Calculations on the protonolysis reaction Pt(NH2)3F3(g) + NH3(g) → Pt(NH2)4F2(g) + HF(g) with PW6B95-D3(BJ)//ωB97X-D3(BJ) (remark: the same calculation in ωB97M-V missed its lab check on transition metals' reaction enthalpies; spin-contaminated) yield a ΔHr(T = 298 K) of 7.4 kJ mol⁻¹.